DFT results

PuRhMnO6 in C2/c; r2SCAN+U; volume: 11.4 Å³/atom
VPu3Li3S8 in R-3m; r2SCAN; mean Bader basin volume (Li): 3.9 Å³; mean Bader basin volume (Pu): 19.6 Å³; mean Bader basin volume (V): 10.1 Å³; mean Bader basin volume (S): 29.9 Å³
SnPd2Y2 in P4/mbm; r2SCAN; states at Fermi level with spin-orbit coupling: 0.50 per eV per atom
ZnPt2Fe in Pmmm; r2SCAN; nearest neighbours (Fe–Pt): 2.67 Å; nearest neighbours (Pt–Zn): 2.68 Å